Calculated properties

transition-state theory on optB88-vdW//r²SCAN+rVV10 predicts that the reaction [C8H17O3P]H* + Ru(EtCp)2 → [C8H17O3P]Ru(EtCp)* + EtCpH (Ru(EtCp)2 = bis(ethylcyclopentadienyl)ruthenium) at a full inhibitor layer of octylphosphonic acid (bound by OctPO3H2 + OH* → PC8H18O3* + H2O; 4.1 per nm²), less one molecule per cell, on amorphous SiO2 with 4.1 OH per 100 Å² of surface (in-plane cell area 1.45 nm², pressure of the gas 10 Pa) (remark: not checked against measurements; a higher saddle may lie on the way; from a constrained structure, not a true saddle; one patch of a glass that a learned potential made; the reference layer relaxed to a lower form; the slab has a lower form; with estimated vibrations) has an Arrhenius E_a of the reaction from the adsorbed state at 250 °C of 2.95 eV, a lg(k/s⁻¹) for the reaction starting from the adsorbed state, 250 °C of -17.4 and a log10 of the back-reaction rate constant in s⁻¹ at 250 °C of 7.9.
transition-state theory on rev-vdW-DF2//r²SCAN+rVV10 predicts that the reaction Hf(MeCp)2Me2 → C14H19Hf* + H* (by C-H scission; Hf(MeCp)2Me2 = dimethylbis(methylcyclopentadienyl)hafnium) at a full inhibitor layer of aniline (bound by aniline → C6H6N* + ½ H2; 1.9 per nm²) on bare Ru(0001) (1.57 nm² cell, gas at 10 Pa) (remark: not checked against measurements; with estimated vibrations) has an Arrhenius E_a of the reaction from the adsorbed state at 250 °C of 0.10 eV, a lg(k/s⁻¹) for the reaction starting from the adsorbed state, 250 °C of 10.3, a log10 of the back-reaction rate constant in s⁻¹ at 250 °C of 6.6 and a log10 of the reactive uptake coefficient at 250 °C of -1.2.
transition-state theory on optB88-vdW//r²SCAN+rVV10 gives the reaction O-H* + Y(MeCp)3 → O-Y(MeCp)2* + MeCpH (Y(MeCp)3 = tris(methylcyclopentadienyl)yttrium) at a full inhibitor layer of (dimethylamino)trimethylsilane (bound by SiMe3(NMe2) + H* → SiC3H9* + C2H7N; 2.5 per nm²) on amorphous HfO2 with 6.7 OH per 100 Å² of surface (in-plane cell area 1.19 nm², pressure of the gas 10 Pa) (remark: not checked against measurements; a surface atom is drawn up, over an unknown barrier; an unconfirmed saddle; one patch of a glass that a learned potential made; with estimated vibrations) an Arrhenius E_a of the reaction from the adsorbed state at 250 °C of 2.24 eV, a lg(k/s⁻¹) for the reaction starting from the adsorbed state, 250 °C of -10.5, a log10 of the back-reaction rate constant in s⁻¹ at 250 °C of 7.0 and a log10 of the reactive uptake coefficient at 250 °C of -18.1.
transition-state theory on ωB97M-V//r²SCAN+rVV10 gives the reaction HfCl4 → HfCl4 (which only trades Cl with the surface, and is left with no bond to it) on β-Si3N4(0001) with 6.0 Cl and 6.0 NH per nm² (1.50 nm² cell, gas at 10 Pa) (remark: r2SCAN+rVV10 missed its lab check on sticking probabilities) an Arrhenius E_a of the reaction from the adsorbed state at 250 °C of 1.68 eV, a lg(k/s⁻¹) for the reaction starting from the adsorbed state, 250 °C of -4.4 and a lg(r_f / s⁻¹) per site, reverse reaction excluded, T = 250 °C of -13.8.
transition-state theory on r²SCAN+rVV10 predicts that the reaction [C4H9S]* + W(CO)6 → [C4H9S]W(CO)5* + CO at a full inhibitor layer of butanethiol (bound by BuSH → C4H9S* + ½ H2; 6.1 per nm²) on bare (110) face of tungsten (in-plane cell area 1.48 nm², pressure of the gas 10 Pa) (remark: not checked against measurements; a higher saddle may lie on the way; from a constrained structure, not a true saddle; the true top may be higher; with estimated vibrations) has an Arrhenius E_a of the reaction from the adsorbed state at 250 °C of 2.70 eV, a log₁₀ of the Arrhenius prefactor for the surface reaction starting from the adsorbed state, in s⁻¹, at 250 °C of 8.7, a lg(k/s⁻¹) for the reaction starting from the adsorbed state, 250 °C of -17.3 and a log10 of the reactive uptake coefficient at 250 °C of -31.8.
transition-state theory on r²SCAN+rVV10 predicts that the reaction HfCl4 → HfCl3* + Cl* at a full inhibitor layer of 1-hexene (bound by BuCHCH2 → C6H11* + ½ H2; 2.7 per nm²), less one molecule per cell, on bare (111) face of copper (in-plane cell area 1.48 nm², pressure of the gas 10 Pa) (remark: not checked against measurements; the inhibitors move aside, over an unknown barrier; with estimated vibrations) has an Arrhenius E_a of the reaction from the adsorbed state at 250 °C of 0.21 eV, a log₁₀ of the Arrhenius prefactor for the surface reaction starting from the adsorbed state, in s⁻¹, at 250 °C of 13.1, a lg(k/s⁻¹) for the reaction starting from the adsorbed state, 250 °C of 11.1, a log10 of the back-reaction rate constant in s⁻¹ at 250 °C of 12.1 and a lg(r_f / s⁻¹) per site, reverse reaction excluded, T = 250 °C of 4.1.
transition-state theory on rev-vdW-DF2//r²SCAN+rVV10 gives the reaction [C8H18O3P]* + Mo(CO)6 → [C8H18O3P]Mo(CO)5* + CO at a full inhibitor layer of octylphosphonic acid (bound by OctPO3H2 → PC8H18O3* + ½ H2; 5.0 per nm²), less one molecule per cell, on clean TiN(100) (in-plane cell area 1.78 nm², pressure of the gas 10 Pa) (remark: not checked against measurements; from a constrained structure, not a true saddle; with estimated vibrations) an Arrhenius E_a of the reaction from the adsorbed state at 250 °C of 3.75 eV, a lg(k/s⁻¹) for the reaction starting from the adsorbed state, 250 °C of -25.5 and a log10 of the reactive uptake coefficient at 250 °C of -38.8.
transition-state theory on HSE06-D3(BJ)//r²SCAN+rVV10 gives the reaction MoCl5 → MoCl4* + Cl* at a full inhibitor layer of acetic acid (bound by AcOH + OH* → C2H3O2* + H2O; 3.4 per nm²) on amorphous WO3 with 4.1 OH/nm² (model of the native oxide on W) (in-plane cell area 1.46 nm², pressure of the gas 10 Pa) (remark: not checked against measurements; one patch of a glass that a learned potential made; with estimated vibrations) an Arrhenius E_a of the reaction from the adsorbed state at 400 °C of 0.66 eV, a lg(k/s⁻¹) for the reaction starting from the adsorbed state, 400 °C of 8.3, a log10 of the back-reaction rate constant in s⁻¹ at 400 °C of 5.6 and a lg(r_f / s⁻¹) per site, reverse reaction excluded, T = 400 °C of 3.0.